Simulation summary

monoclinic Ca3Sr2Zn4 (space group P21/c)
functional: DFT (r2SCAN)
compression modulus: 27 GPa

tetragonal CoNiP2Y (space group I-4m2)
functional: DFT (r2SCAN)
compression modulus: 152 GPa

Ba2LuTaO6 (space group Fm-3m)
functional: DFT (r2SCAN)
compression modulus: 157 GPa

tetragonal BaCuFeLuO5 (space group P4mm)
functional: r²SCAN+U
compression modulus: 120 GPa

tetragonal Mo3Ta2Ti (space group P4/mmm)
functional: DFT (r2SCAN)
compression modulus: 216 GPa

trigonal Ba3InO9Te2 (space group P-3m1)
functional: DFT (r2SCAN)
compression modulus: 135 GPa

tetragonal Cu2Pd5Te (space group I4/mmm)
functional: DFT (r2SCAN)
compression modulus: 159 GPa

LaRhSi2 (space group R-3m)
functional: DFT (r2SCAN)
compression modulus: 123 GPa

Na2AgSb (space group Cmcm)
functional: r²SCAN+rVV10
compression modulus: 28 GPa

tetragonal IrRh4Ta5 (space group P4/mmm)
functional: DFT (r2SCAN)
compression modulus: 264 GPa

monoclinic Fe6Ni2Pt (space group C2/m)
functional: DFT (r2SCAN)
compression modulus: 191 GPa

monoclinic La6PS3Se2 (space group C2/m)
functional: r²SCAN+rVV10
compression modulus: 82 GPa